Calculated properties

crystal	case	method	remark	isotropic part of the ¹⁷O hyperfine tensor [MHz]	¹⁷O anisotropic HFCC A$_{aniso}$ (A∥ = A$_{iso}$ + 2A_aniso) [MHz]	¹⁷O quadrupole coupling constant [MHz]	spin density integrated over the atom's Voronoi cell [electrons]
α-quartz silica	point defect Al$_{Si}$, charge 0, spin 1/2, about C1 symmetry, nucleus: O with 1 Si at 1.67 Å and 1 Al at 1.83 Å, with the most spin	DD-PBE0 on HSE06 geometries	HSE06, which gave the structure, may spread the hole too far	-61.1	-131	-14.6	0.868
monoclinic hafnium oxide	point defect Ta$_{i}$, charge +2, spin 1/2, about C1 symmetry, nucleus: O with 4 Hf at 2.15 to 2.46 Å, 1 Ta at 2.39 Å and 1 O at 2.41 Å, 2.39 Å from the atom with the most spin	PBEsol on HSE06 geometries	-	-13.0	-1.12	-2.86	0.015
α-alumina	point defect P$_{Al}$, charge +1, spin 1/2, about C3 symmetry, nucleus: O with 1 P at 1.64 Å and 3 Al at 1.94 to 2.16 Å, 1.64 Å from the atom with the most spin, mean of 3 alike	DD-PBE0 on HSE06 geometries	this charge is never the stable one	-50.1	-9.67	-6.17	0.052